Task: estimate the HISS result for O_i near the a-Al2O3/a-InGaZnO4 interface (6.0 Å into the amorphous InGaZnO4 from interface 2, bonded to 2 O at charge +2, bonded to 1 Ga + 3 In + 1 Zn at charge -2) (remark: one site in one model; includes a wider rearrangement of the stack; the defect moves or rebonds away from this site; not converged with the cell's size; the same calculation in HSE06 missed its lab check).
Answer: transition level above valence band of amorphous InGaZnO4 (+2/0) 1.69 eV and transition level above valence band of amorphous InGaZnO4 (0/-2) 2.26 eV

Task: estimate the DFT-r2SCAN result for V_O defect in the interface region of a-SiO2 on a-InGaZnO4, interface model 2 (5.7 Å into the amorphous SiO2 from interface 2) (remark: one site in one model; one charge is only metastable; includes a wider rearrangement of the stack; the same calculation in HSE06 missed its lab check).
Answer: transition level above valence band of amorphous InGaZnO4 (+2/+1) 3.47 eV and transition level above valence band of amorphous InGaZnO4 (+2/0) 2.58 eV